Simulation summary

Q: What does DFT-r2SCAN give for an O atom (bonded to 1 In, 1 Ga and 1 Zn; 3.09 Å from the defect) at an O vacancy (charge +2; the missing O was bonded to 1 In and 2 Zn; nearest metals In at 2.3 Å, Zn at 2.5 Å, Zn at 2.8 Å, Ga at 3.2 Å and Ga at 3.4 Å) in amorphous InGaZnO4 of low density (4.75 g/cm³) (remark: such values missed their lab check; a learned potential made the glass)?
A: The oxygen-17 quadrupolar coupling C_Q is 3.56 MHz and the quadrupolar asymmetry parameter ηQ is 0.53.